* Zn3Hg4Se2Te5 in R3m, +3% shear strain between [1-100] and [0001]: DFT (r2SCAN) mean distance to the nearest neighbour 2.657 Å, shortest distance from Hg to its first shell of neighbours 2.650 Å, longest distance from Hg to its first shell of neighbours 2.834 Å
* Fe7Pt in Cmmm, +2% biaxial strain in the (010) plane, other dimensions held: DFT (PBEsol) mean distance to the nearest neighbour 2.454 Å, shortest distance from Fe to its first shell of neighbours 2.434 Å, longest distance from Fe to its first shell of neighbours 3.030 Å